formula; symmetry; system; method; remark; result; lab value
MoCoSr2O6; P-1; -; r2SCAN+U; -; "largest local moment 2.61 μ_B; magnetic polarization J 0.00 T; energy of the lowest non-ferromagnetic order relative to the ferromagnetic state -12 meV per magnetic atom"; -
ZnYCsSe3; Cmcm; -; r²SCAN; -; high-frequency dielectric constant 5.03; -
Ti2O2NI; P21/m; -; r2SCAN, for the best-conducting or the mean polarisation; -; ħω_p of the lowest plasmon (most conductive polarisation or polarisation average) 3.03 eV; -
Li7AuN2; Cmmm; -; r2SCAN+rVV10; -; me* 0.13 m₀; -
Ge2TeSe; R3m; -; r2SCAN+rVV10; -; "density ρ 5.84 g/cm3; ΔE vs. competing phases 53 meV per atom; cohesion energy 3.43 eV/atom"; -
MgLi2Br4; Pmn21; -; r²SCAN; -; E_f -1.7 eV/atom; -
CoKCs2F6; Fm-3m; non-spin-polarized; r2SCAN+U; -; E_f -2.8 eV/atom; -
CaKP; P4/nmm; -; r²SCAN; -; volume 31 Å³ per atom; -
HgAuBa2Sb2; P-6m2; -; r2SCAN+rVV10; -; "density ρ 7.93 g/cm3; cohesion energy 3.33 eV/atom; electronic DOS g(EF) 0.829 per eV per atom"; -
bismuth chloride; P-3; -; a learned potential, harmonic, on a structure that the potential relaxed and DFT didn't; -; "lowest Γ-point optical phonon frequency from a machine-learned potential (negative if imaginary) 57 cm-1; ML-potential frequency of the top Gamma-point phonon excluding the LO shift 302 cm-1; lowest phonon frequency at cell-doubling wavevectors from a machine-learning potential (negative if imaginary) 20 cm-1; frequency of the most unstable phonon mode with a machine-learned interatomic potential (negative, or 0 if all modes are stable) 0 cm-1; maximum phonon frequency (machine-learning potential) 322 cm-1; MLIP-predicted mean phonon wavenumber 147 cm-1"; -
Sm3LiSiS7; P63; -; r2SCAN+rVV10; -; "frequency of the lowest Γ-point optical mode 55 cm-1; maximum phonon frequency ω_max at Γ (with NAC) 580 cm-1; average frequency of the IR-active modes 137 cm-1"; -
ZnCdPt2; P4/mmm; -; phonons alone in PBEsol, at 300 K; -; electron mean free path λ (300 K) 26.8 nm; -
Rh2Tc; P63/mmc; -; phonons alone in r2SCAN, at 300 K; -; r2SCAN electron mean free path at 300 K 4.9 nm; -
barium thiocyanate; P-4m2; -; r²SCAN; -; E_f -0.5 eV/atom; -
Zn2CN2Cl2; C2/m; -; r2SCAN+D4; -; net magnetization 0.0 Bohr magnetons per atom; -
NiTa4B; P4/mcc; -; r²SCAN; -; E_f -0.4 eV/atom; -
CaBeSi2; Cmcm; -; r2SCAN+rVV10; -; calculated electronic band gap 0.0 eV; -
kesterite-type ZnAg2GeS4; -; -; r²SCAN; -; "electron DOS mass 0.19 m₀; m*e along the lightest axis 0.19 m₀; maximum directional electron effective mass 0.20 m₀; energy separation to the next conduction band at the CBM 1.57 eV; hole density-of-states effective mass 1.56 m₀; smallest principal effective mass of holes 0.90 m₀"; -
half-Heusler SnPtZr; -; -; r²SCAN; -; "density ρ 10.37 g/cm3; ΔE vs. competing phases -267 meV per atom; cohesion energy 6.03 eV/atom"; -
W2TbNaO8; P2; -; r²SCAN; 4f moments left out; net magnetization 0.0 Bohr magnetons per atom; -
In2Mg2Li; Cmmm; -; r2SCAN, from the optical spectrum; -; free-carrier plasma energy 6.76 eV; -
Nb2AgRbO6; R3m; -; r²SCAN; -; "high-frequency dielectric constant 5.33; lowest optical phonon frequency 12 cm-1; maximum phonon frequency ω_max at Γ (with NAC) 895 cm-1; frequency ω for in-phase motion of silver and its periodic copies 62 cm-1"; -
Cs2NaAlCl6; Fm-3m; -; DFT-LDA; -; "TDDFT absorption depth at 30.4 nm 123.8 nm; TDDFT absorption depth at 58.4 nm 10.7 nm; reflectivity at 30.4 nm (TDDFT) 0.35 %; reflectivity at 58.4 nm (TDDFT) 12.4 %; 1/e absorption depth at 30.4 nm normalised to that at 58.4 nm 11.6"; -
CuTh2PN2; P63/mmc; -; r²SCAN; -; calculated Eg^dir 0.35 eV; -
LaIBr2; Pmmn; -; r2SCAN+rVV10; -; net magnetization 0.0 Bohr magnetons per atom; -
PaOsSb; F-43m; -; PET-MAD; -; thermal pressure coefficient at 300 K from a machine-learning potential 3.22 MPa/K; -
Ba3CuZnSb3; R3; -; r²SCAN; -; net magnetization 0.0 Bohr magnetons per atom; -
GaCdMg; F-43m; -; linear response in PBEsol; -; electron-phonon coupling strength 0.34; -
TiCs2Ge3O9; R32; gap: G0W0; the Bethe-Salpeter equation (on r2SCAN's bands, from G0W0's gap); -; calculated first bright exciton energy (based on the G0W0 gap) 4.80 eV; -
HgZn4Te5; I-4; temperature: 300, bands: hse06, carriers: electrons, doping: 19; phonons at Γ and the response to a field (r2SCAN+rVV10); -; "static dielectric constant used in AMSET 12.1; effective energy of the polar optical phonons 18 meV"; -
tin(II) bromide iodide; Pnma; -; r²SCAN; -; high-frequency dielectric constant 6.28; -
cubic perovskite strontium zirconate; -; -; r2SCAN+rVV10; -; "density ρ 5.32 g/cm3; ΔE vs. competing phases 54 meV per atom; cohesion energy 6.89 eV/atom"; density 5.48 g/cm³ (cubic, theoretical density)